Simulation summary

Task: estimate the DFT (PBEsol) result for W-doped Σ3 (111)[1-10] symmetric tilt grain boundary of fcc Rh (solute coverage of one atom per 0.75 nm²) (remark: the same calculation in r2SCAN missed its lab check).
Answer: segregation energy at the most stable site, relative to a substitutional site in bulk Rh (negative = favorable segregation) -0.07 eV